DFT results

1. Cu (Fm-3m), Cl_i, energetically preferred site, Cl with 6 neighboring Cu: r2SCAN minimum Cl-Cu distance 2.13 Å, shortest distance from Cl to any Cu site of the undistorted host lattice 1.58 Å